{"compound": "GaAs(110) with full OH coverage of the surface Ga sites and full H coverage of the surface As sites (one per site)", "system": "reaction O-H* + ZnEt2 → O-ZnEt* + C2H6 (first ligand exchange), 1.35 nm² cell", "method": "transition-state theory on ωB97M-V//r2SCAN+rVV10", "remark": "r2SCAN+rVV10 missed its lab check on barriers", "log10 of the rate constant of crossing the barrier in s⁻¹ (from the adsorbed state, 300 °C)": 5.0, "log10 of the rate constant of crossing the barrier in s⁻¹ (from the adsorbed state, 400 °C)": 6.0}
{"compound": "rutile (titanium dioxide)", "system": "Ir replacing Ti, net spin 2 μB at charge +1 and 1 μB at charge 0", "method": "DFT-HSE06", "remark": "depends on the cell's size; such energies were too low in their lab check", "vertical emission energy if radiative (electron capture at charge +1) [eV]": 1.17, "vertical photoionization energy (electron release from charge 0) [eV]": 2.60}